Calculated properties

According to HSE06 with spin-orbit coupling, BeAl2C2 (space group P63/mmc) has a HSE06 direct–fundamental gap difference including SOC of 1.70 eV and a decrease in the HSE06 bandgap on including SOC of 0.00 eV.
According to DFT-r2SCAN, CuCd2GaS4 (space group P2) has an enthalpy of formation of -0.71 eV per atom.
At the DFT-r2SCAN level, AlW(PO4)3 (space group R-3) shows a V/N of 12.9 Å^3/atom.
According to r2SCAN+rVV10, the BiInF6 (01-12) surface (space group R-3) has a surface energy per unit area of 0.33 J/m².
According to DFT-r2SCAN, La10Mg4Sn5O30 (space group P-1) has a V/N of 13.3 Å^3/atom.
According to DFT-r2SCAN, ScRu2 (space group Fd-3m) has an enthalpy of formation of -0.36 eV per atom.
At the DFT-r2SCAN level, Ti2Au2C (space group P-3m1) (remark: with spin-orbit coupling) shows an energy relative to competing phases of 55 meV/atom.
At the rev-vdW-DF2 level, the (12-31) surface of SnTe2 (space group P-3m1) shows an electron work function of 4.87 eV.